Computed values

r²SCAN predicts that tetragonal palladium monosilicide [#129] has a DOS near EF (about ±0.4 eV) of 0.247 states/eV per atom.

r²SCAN gives the rhombohedral intermetallic Cu6Zn (11-20) surface [#148] (10.1 Å film) a mean nearest-neighbour (NN) spacing of 2.472 angstrom, a slab thickness d between the centres of the outermost atoms of 9.297 angstrom and a shortest interatomic contact of 2.413 angstrom.